First-principles data

Formula	Case	Method	Remark	Infrared intensity per cell for polarization perpendicular to the surface [km/mol]
α-quartz SiO2(0001) with 9.7 geminal silanols per nm²	band of the O-H stretch of hydrogen-bonded OH bonded to Si (3 modes per cell) at the reacting site after the step O-H* + HfCl4 → O-HfCl3* + HCl, 1.4 nm² cell	r²SCAN+rVV10	not checked against measurements; the product may have lower forms	21